With r2SCAN+rVV10, we obtain for polar orthorhombic (Pca21) ZrO2 ((101) film at +3% biaxial strain, single domain, axis 1 the long one and 3 along the polarization as counted from fluorite) (remark: not checked against measurements) an elastic constant C$_{44}$ of 72 GPa, an elastic constant C$_{55}$ of 31 GPa and an elastic constant C$_{66}$ of 90 GPa. Calculations on aluminum-doped ZrO$_2$ in the polar Pca2_1 phase, Al on 18.8% of cation sites with compensating V_O on 4.69% of O sites (stress-free, one quasi-random Zr26Al6O61 cell, single domain, axis 1 the long one and 3 along the polarization as counted from fluorite) with HSE06 (remark: not checked against measurements; the polar phase is strongly distorted) yield an elastic constant C$_{44}$ of 49 GPa, an elastic constant C$_{55}$ of 51 GPa and an elastic constant C$_{66}$ of 79 GPa. With r2SCAN+rVV10, we obtain for polar orthorhombic (Pca21) HfO2 with La on 6.25% of the cation sites, Si on 3.12% of the cation sites and compensating vacancies on 1.56% of the O sites (stress-free, one quasi-random Hf29La2SiO63 cell, single domain, axis 1 the long one and 3 along the polarization as counted from fluorite) (remark: not checked against measurements; a more distorted form of the stress-free polar phase is lower) an elastic constant C$_{44}$ of 85 GPa, an elastic constant C$_{55}$ of 76 GPa and an elastic constant C$_{66}$ of 111 GPa. Calculations on polar orthorhombic (Pca21) Hf0.5Zr0.5O2 with Sc on 12.5% of the cation sites and compensating vacancies on 3.12% of the O sites ((111) film at -2% biaxial strain, one quasi-random Hf14Zr14Sc4O62 cell, single domain, axis 1 the long one and 3 along the polarization as counted from fluorite) with r2SCAN+rVV10 (remark: not checked against measurements; the polar phase is strongly distorted) yield an elastic constant C$_{44}$ of 63 GPa, an elastic constant C$_{55}$ of 63 GPa and an elastic constant C$_{66}$ of 91 GPa. With r2SCAN+rVV10, we obtain for polar orthorhombic (Pca21) ZrO2 with N on 3.12% of the anion sites and F on 3.12% of the anion sites (stress-free, Zr32O60N2F2 cell, single domain, axis 1 the long one and 3 along the polarization as counted from fluorite) (remark: not checked against measurements) an elastic constant C$_{44}$ of 85 GPa, an elastic constant C$_{55}$ of 88 GPa and an elastic constant C$_{66}$ of 121 GPa. With r2SCAN+rVV10, we obtain for Ca,Nb-codoped polar orthorhombic Hf$_{0.5}$Zr$_{0.5}$O$_2$ (Pca2₁) with 6.25% Ca and 12.5% Nb on the cation sites (stress-free, one quasi-random Hf13Zr13Nb4Ca2O64 cell, single domain, axis 1 the long one and 3 along the polarization as counted from fluorite) (remark: not checked against measurements) an elastic constant C$_{44}$ of 85 GPa, an elastic constant C$_{55}$ of 85 GPa and an elastic constant C$_{66}$ of 123 GPa. Calculations on HfO$_2$:Si (polar orthorhombic, Pca2_1) with Si on 6.25% of cation sites and 3.12% of O sites vacant, the vacancies uncompensated (stress-free, one quasi-random Hf30Si2O62 cell, single domain, axis 1 the long one and 3 along the polarization as counted from fluorite) with r2SCAN+rVV10 (remark: not checked against measurements) yield an elastic constant C$_{44}$ of 92 GPa, an elastic constant C$_{55}$ of 79 GPa and an elastic constant C$_{66}$ of 115 GPa. With PBEsol, we obtain for Y,V-codoped polar orthorhombic ZrO$_2$ (Pca2₁) with 3.12% Y and 3.12% V on the cation sites (stress-free, one quasi-random Zr30YVO64 cell, single domain, axis 1 the long one and 3 along the polarization as counted from fluorite) (remark: not checked against measurements) an elastic constant C$_{44}$ of 75 GPa, an elastic constant C$_{55}$ of 72 GPa and an elastic constant C$_{66}$ of 106 GPa.